| Formula | Symmetry | System | Method | Shortest Si-Si distance (among the unstrained crystal's neighbours, at the highest stress) [Å] | Longest Si-Si distance (among the unstrained crystal's neighbours, at the highest stress) [Å] | Shortest Si-Bi distance (among the unstrained crystal's neighbours, at the highest stress) [Å] | Longest Si-Bi distance (among the unstrained crystal's neighbours, at the highest stress) [Å] |
|---|---|---|---|---|---|---|---|
| Si | Fd-3m | ordered alloy with Bi on 1 of 16 Si sites, neutral Si15Bi cell of symmetry F-43m, in tension along [111], other stresses relaxed | r2SCAN | 2.35 | 2.86 | 2.67 | 2.94 |